## bare Mo(110) surface relative to amorphous SiO2 with 4.1 OH nm⁻², initial uptake of trimethylindium with no inhibitor, partial pressure of the precursor: 10 Pa
transition-state theory on r2SCAN+rVV10 (no better than guessing on published processes) results
remark: this method missed its lab check on sticking probabilities; first steps on ideal surfaces, not a film's selectivity; one patch of a glass that a learned potential made; the slab has a lower form; this approach missed its lab check on selectivity; uptake on Mo(110) may be too high
log10[uptake rate on Mo(110) / uptake rate on SiO2] at 150 °C: 0.0
log10[uptake rate on Mo(110) / uptake rate on SiO2] at 250 °C: 0.1
log10[uptake rate on Mo(110) / uptake rate on SiO2] at 350 °C: 0.4